{"compound": "trigonal Ga3Al3N4As2", "space_group": "P3m1", "method": "PET-MAD-S 1.6 (machine-learned potential)", "lowest optical phonon at the zone centre (negative if imaginary) [cm⁻¹]": 49.67}